Compound; Space group; Case; Method; Remark; Result
Nb2AlW12; #87; -; PBEsol; -; D(E) averaged from about 0.4 eV below to about 0.4 eV above E_F 0.564 states/eV per atom
Ca8Mg5Zn; #65; P = 2 GPa; LDA; -; D(E) averaged from about 0.4 eV below to about 0.4 eV above E_F 0.788 states/eV per atom
La3InN2; #194; -; r2SCAN; -; D(E) averaged from about 0.4 eV below to about 0.4 eV above E_F 0.628 states/eV per atom
Sr2PtAuAl12; #139; -; HSE03; -; D(E) averaged from about 0.4 eV below to about 0.4 eV above E_F 0.224 states/eV per atom
Ba8InN4; #166; constrained to the Sr8InN4 lattice; BLYP; doubtful: the average over energy may be far from the value at the Fermi level itself, and can even change the other way; D(E) averaged from about 0.4 eV below to about 0.4 eV above E_F 0.534 states/eV per atom
LaOsAl4; #51; biaxially strained by +2.4% in the (010) plane; vdW-DF-cx; -; D(E) averaged from about 0.4 eV below to about 0.4 eV above E_F 0.415 states/eV per atom
Mg2AgAu3Hg10; Cm; -; HSE06; -; D(E) averaged from about 0.4 eV below to about 0.4 eV above E_F 0.280 states/eV per atom
CoNi6AgAl8; #65; -; PBEsol; -; "D(E) averaged from about 0.4 eV below to about 0.4 eV above E_F 0.435 states/eV per atom; near-E_F spin polarization -2.14 %; largest local magnetic moment (spin contribution) 0.344 μ_B"